DFT (LDA) run on Sn3Pt2S10 (No. 12), free-standing 2D crystal, layer count 1 finished: electron affinity (EA) = 4.9 eV